{"formula": "orthorhombic Sc4Cu4Al4In3Sn", "sg": "Immm, No. 71", "xc": "r²SCAN", "density of states within about 0.4 eV of the Fermi level [states/eV per atom]": 0.463, "energy of mixing from ScCuAlSn and ScCuAlIn in the Pmmm structure [meV/atom]": -3.143}
{"formula": "monoclinic W4MoS6Te4", "sg": "Cm, No. 8", "case": "isolated sheet, 1 layer", "xc": "rVV10", "remark": "doubtful", "ionization energy [eV]": 4.98}
{"formula": "NbIrIn", "sg": "P-62m", "case": "(10-10) surface, 20.0 Å film", "xc": "MS1", "density of states within about 0.2 eV of the Fermi level [states/eV per atom]": 0.523}
{"formula": "LaPt2B2C", "sg": "I4/mmm", "xc": "MVS", "calculated band gap [eV]": 0.00, "observed": "band gap = 0 eV (LuNi2B2C type, a metal, no gap)"}
{"formula": "tetragonal SrCo2GeP", "sg": "I4mm, No. 107", "case": "Pb incorporated on the Ge sublattice, 1 in 5", "xc": "r2SCAN+SOC", "remark": "doubtful: it includes the strain energy of another functional's geometry", "substitution energy [eV]": 1.27}
{"formula": "Th3N4", "sg": "R-3m", "case": "neutral Th vacancy (6-fold site), 28-atom cell, N-rich", "xc": "optB88-vdW", "remark": "doubtful: it includes the strain energy of another functional's geometry", "formation energy [eV]": 5.45}
{"formula": "orthorhombic Zr2TiSnO8", "sg": "C222, No. 21", "xc": "HSE12", "remark": "doubtful: it includes the strain energy of another functional's geometry", "energy of mixing from ZrTiO4 and ZrSnO4 in the I-4m2 structure [meV/atom]": 0.266}
{"formula": "hexagonal tungsten telluride (WTe2)", "sg": "P-6m2, No. 187", "case": "isolated sheet, 1 layer", "xc": "r2SCAN+rVV10", "electron affinity [eV]": 3.70}
{"formula": "cubic TiRh7", "sg": "Fm-3m, No. 225", "case": "Mg incorporated on the Ti sublattice, 1 in 4", "xc": "r²SCAN", "lattice constant a [Å]": 7.621, "mean distance from the doped site to its 12 nearest neighbours [Å]": 2.725, "change in volume per atom [%]": 0.144}
{"formula": "tetragonal TaNbMnRu3", "sg": "I4/mmm, No. 139", "xc": "AM05", "net magnetic moment [μB/atom]": 0.73}
{"formula": "cubic V3Ir", "sg": "Fm-3m, No. 225", "xc": "vdW-DF-cx", "density of states within about 0.2 eV of the Fermi level [states/eV per atom]": 0.743, "mean Fermi velocity [10⁵ m/s]": 2.565}
{"formula": "orthorhombic Pt2Ni3CuAl6", "sg": "Amm2, No. 38", "case": "Fe incorporated on the Pt sublattice (next to 8 Al, 1 Cu, 1 Ni and 4 Pt), 1 in 4", "xc": "r²SCAN", "density of states within about 0.4 eV of the Fermi level [states/eV per atom]": 0.329, "spin polarisation near the Fermi level [%]": 0.32, "net spin moment of the cell [μB]": 1.25, "largest spin moment on one atom [μB]": 1.593}
{"formula": "monoclinic CuWO3F2", "sg": "P2_1/m, No. 11", "case": "Ni incorporated on the Cu sublattice, 1 in 4", "xc": "r2SCAN+rVV10", "net spin moment of the cell [μB]": 5, "largest spin moment on one atom [μB]": 1.732}
{"formula": "VP4", "sg": "C2/m", "case": "(001) surface, 19.5 Å film", "xc": "optB86b-vdW", "work function [eV]": 5.38}
{"formula": "hexagonal HfMoSi (10-10) surface", "sg": "P-62m, No. 189", "case": "18.2 Å film", "xc": "HSE06", "calculated band gap [eV]": 0.00}
{"formula": "rhombohedral WMo5Co7", "sg": "R3m, No. 160", "case": "Ta incorporated on the W sublattice, 1 in 4", "xc": "PBEsol", "substitution energy [eV]": -0.65}